First-principles data

[OFR2] SnSc3 in Pm-3m, cubic: formation energy = -0.43 eV per atom
[PBEsol] ZnPb2MgS4 in I-4, tetragonal, pressure: 1 GPa: volume = 22.7 Å³ per atom
[HSE06] NiCo2Mo3Si3 in P3m1, trigonal: volume = 13.9 Å³ per atom
[MACE-MPA-0 (machine-learned potential)] Cu3Pt in Pm-3m, cubic, -1.5% uniaxial deformation along [110]: volume = 12.9 Å³ per atom
[SCAN] AuMgP in P63/mmc, hexagonal: density of states within about 0.2 eV of the Fermi level = 0.186 states/eV per atom
[r2SCAN] MnCa2O3 in Immm, orthorhombic (remark: doubtful: it includes the strain energy of another functional's geometry): formation energy = -2.78 eV per atom
[PBEsol] GeTiO3 in P4mm, tetragonal, pressure: 4 GPa: hole mass (harmonic mean over directions) = 0.549 m_e
[r2SCAN] Bi4Cu3La3 in I-43d, cubic, +1% uniaxial deformation along [110]: volume = 25.8 Å³ per atom
[MACE-MPA-0 (machine-learned potential)] Co4Ru5Nb3 in Pmmm, orthorhombic: volume = 13.7 Å³ per atom
[r2SCAN] Ni2KS2 in I4/mmm, tetragonal: density of states within about 0.2 eV of the Fermi level = 1.127 states/eV per atom
[r2SCAN] MgCu4Sn-type Ni4YMg, -2% uniaxial deformation along [110]: volume = 13.8 Å³ per atom
[SevenNet-l3i5 (machine-learned potential)] Zn2CoMn in I4/mmm, tetragonal, pressure: 3 GPa (remark: doubtful: it relaxed to a cell whose proportions differ from the given one's by over 8%): bulk modulus = 161 GPa
[MN12-SX] C2H2Cl4 in P21/c: theoretical smallest direct gap = 6.791 eV
[r2SCAN] In4Al2N3As3 in P3m1, at 6 GPa: density of states within about 0.4 eV of the Fermi level = 0.100 states/eV per atom
[PBEsol+SOC] ordered Fe3Si0.5Ge0.5 in P4/mmm, tetragonal, FM ordering: density of states within about 0.2 eV of the Fermi level = 0.796 states/eV per atom, largest spin moment on one atom = 2.544 μB, largest orbital moment on one atom, in size = 0.049 μB
[PBEsol+SOC] Ag4Ge in P4/nbm, tetragonal: volume = 17.5 Å³ per atom
[rSCAN] GaIn3Te2S2 in F222, orthorhombic: theoretical smallest direct gap = 0.191 eV
[PBEsol] WPb3O6 in Fm-3m, cubic, pressure: 3 GPa (remark: doubtful: the gap is so narrow that the bands may be crossed or inverted): theoretical smallest direct gap = 0.257 eV
[HSE06] InCuSi2O6 in R3, rhombohedral, -0.5% (0001) biaxial strain (remark: doubtful): hole mass (harmonic mean over directions) = 4.018 m_e
[r2SCAN] LiAgHgTaTe4 in P222: formation energy = -0.34 eV per atom
[r²SCAN-L] Co2Ru3 in I4/mmm, tetragonal, +2.4% uniaxial deformation along [001]: density of states within about 0.2 eV of the Fermi level = 1.321 states/eV per atom, spin polarisation near the Fermi level = -7.55 %, largest spin moment on one atom = 1.494 μB
[r²SCAN+rVV10] PbAg2S3 in Cc, monoclinic: theoretical band gap = 0.00 eV
[MACE-MPA-0 (machine-learned potential)] Ga2S3 in Cm, +1.6% uniaxial strain along [001], other dimensions held: energy relative to the unstrained cell = 0.747 meV/atom, uniaxial stress, positive in tension = 0.571 GPa
[PET-OMat-S (machine-learned potential)] BiSn4Cu2Ni6Sb in P1, triclinic: formation energy = -0.09 eV per atom